clean silicon (001) 2×1 surface under an equibiaxial in-plane strain of −1.5%, reaction C (adatom) + Si (top layer) → C (top layer) + Si (adatom) (an adatom's exchange into the top layer), periodic surface cell, 2.29 nm² by r²SCAN+rVV10 => ZPE correction to the barrier -0.03 eV, ZPE contribution to the reaction energy ΔE -0.01 eV
amorphous Al<sub>2</sub>O<sub>3</sub> with 7.2×10¹⁴ OH/cm², reaction SiMe2Cl2 → SiMe2Cl* + Cl* (SiMe2Cl2 = dichlorodimethylsilane), simulation cell cross-section 1.11 nm² by HSE06-D3(BJ)//r²SCAN+rVV10 (remark: r2SCAN+rVV10 missed its lab check on barriers; a lower path may exist; one patch of a glass that a learned potential made; the slab has a lower form) => activation energy E<sub>a</sub> referenced to the adsorbed state 1.19 eV, transition-state energy relative to the separated reactants 0.20 eV
MeCN adsorbed on α-cristobalite SiO2(101) with 4.9 single silanols per nm², coverage 0.61 per nm², intact by ωB97M-V//r²SCAN+rVV10 (remark: the same calculation in r2SCAN+rVV10 missed its lab check) => adsorption energy, negative when adsorption is favourable -0.68 eV
amorphous ternary oxide containing indium and zinc in a mole ratio of 1 to 3, In atom (neighbours O at 2.04, 2.04, 2.11 and 2.22 Å; nearest metal Zn at 2.96 Å; 2.32 Å from the defect) at an O vacancy (charge +1; the missing O was bonded to 2 In and 1 Zn; nearest metals Zn at 1.8 Å, In at 2.2 Å, In at 2.3 Å, Zn at 3.2 Å and Zn at 3.3 Å) by LAK on r²SCAN geometries (remark: not checked against measurements; a learned potential made the glass; it may ionize in a larger cell; the isotropic part lacks core polarization; this form is never the stable one in HSE06) => A<sub>iso</sub>(¹¹⁵In) 103 MHz, smallest-magnitude principal value of the ¹¹⁵In hyperfine tensor 93.0 MHz, intermediate-magnitude principal value of the ¹¹⁵In hyperfine tensor 93.0 MHz, ¹¹⁵In HFCC (largest-magnitude principal component) 121 MHz
breakdown of SiH<sub>2</sub>CH<sub>3</sub> already adsorbed on copper (111) into CH<sub>3</sub>* and SiH<sub>2</sub>* by harmonic transition-state theory on RPBE//rev-vdW-DF2 => decadic logarithm of the forward rate coefficient in s⁻¹ at 200 °C -3.8, decadic logarithm of the forward rate coefficient in s⁻¹ at 300 °C -1.0, decadic logarithm of the forward rate coefficient in s⁻¹ at 400 °C 1.0, log10 of the reverse rate constant in s⁻¹ at 300 °C, per site at unit coverages 9.0
dissociation of adsorbed CH<sub>3</sub>C(O)<sub>2</sub>CHC(CH<sub>3</sub>)O into adsorbed acetylacetonate and adsorbed O on Mo(110), acac: acetylacetonate by optB88-vdW//rev-vdW-DF2 (remark: not checked against measurements) => reaction energy relative to isolated adsorbed species, without coadsorbate interactions -1.38 eV
the reaction Rh(C2H4)2(Cp)* → Rh(C2H4)(Cp)* + C2H4* on Rh(111) precovered with 10.2 O per nm², 1.57 nm² cell by rev-vdW-DF2 => r(Rh···C) of the scissile bond in the transition structure 2.67 Å, imaginary frequency of the transition state (magnitude, rigid slab) 60 1/cm, transition-state net Bader charge of the adsorbate 1.09 e, ZPE correction to the forward barrier -0.06 eV
rutile (100) TiO<sub>2</sub>/HfO<sub>2</sub> SL, period of 3 + 3 cation planes, relaxed to zero stress, P2, referred to the parent rutile axes by DFT-PBEsol (remark: not checked against measurements; undoped rutile TiO2 comes out much too soft) => average polar shift of Ti in the a direction 0.000 Å, average polar displacement of Ti along b 0.000 Å, c component of the average Ti polar displacement 0.225 Å
monoclinic InGaZnO<sub>4</sub> (P2/m, monoclinic), Si dopant on a Ga site next to the Ga vacancy, Ga and Zn ordered in rows, charge -2, C1 symmetry, local vibrational mode: the 2nd highest of 4 by DFT-r2SCAN (remark: its lab check passed, but had no case like this) => ²⁸Si→³⁰Si isotope shift of the harmonic frequency for the defect's Si atom -9.8 1/cm, Δω<sub>harm</sub> (¹⁶O → ¹⁸O at an O site 1.65 Å from the defect Si) -17.5 1/cm
initially bare Si0.5Ge0.5(100), with buckled dimers (p(2×2)), after adsorbing 4.9 F per nm², removal of one surface atom as SiF4(g), 1.23 nm² cell by RPBE//r²SCAN+rVV10 (remark: not checked against measurements; a rebuilt layer, which a real surface needn't reach; an upper bound; one random arrangement of the alloy) => energy required for removal at the least strongly held site found, any ligands being taken from the surface 1.32 eV
[Ni(NO<sub>2</sub>)(H<sub>2</sub>O)<sub>4</sub>]⁺(aq), distorted octahedral, triplet, ligand bound by 2 O; ligand, in any protonation state: nitrite by ωB97M-V/SMD//B3LYP-D4 with no outer waters => HOMO eigenvalue -10.102 eV, lowest virtual orbital energy ε<sub>L</sub> (possibly a diffuse state) 0.530 eV, continuum solvation free energy ΔG<sub>solv</sub> -352.3 kJ/mol, molecular dipole moment referenced to the center of mass 11.40 D
SiH<sub>2</sub>Cl<sub>2</sub> on hydroxylated bixbyite In<sub>2</sub>O<sub>3</sub>(111) with 3.4 bridging OH per nm², not dissociated, surface concentration 0.56E14 cm-2 by r²SCAN+rVV10 (remark: a bond of the surface opens) => Bader charge on the adsorbate (net, positive for electron loss) 0.11 e, vacuum level shift ΔE<sub>vac</sub> due to adsorption 0.80 eV